DFT results

According to r²SCAN+rVV10, the reaction Et* → CH2=CH2* + H* (ligand's decomposition on a metal; following C2H6 → Et* + H) on clean Rh(111) (0.99 nm² slab cell) (remark: r2SCAN+rVV10's magnetism here may be an artefact) has a TS bond length of the C–H bond that is cleaved of 1.53 Å and a minimum possible magnitude of the imaginary frequency at the saddle point of 918 cm^-1.

At the r²SCAN+rVV10 level, the reaction CH3* + H* → CH4(g) (recombinative desorption) at two bonded surface atoms (Ga-CH3 and As-H) on otherwise clean GaAs(110) under −3.0% in-plane strain (1.27 nm² slab cell) shows a TS distance between the C and H atoms that become bonded of 1.59 Å, a TS bond length of the Ga–C bond that is cleaved of 2.12 Å, a TS bond length of the As–H bond that is cleaved of 1.81 Å and a minimum possible magnitude of the imaginary frequency at the saddle point of 1099 cm^-1.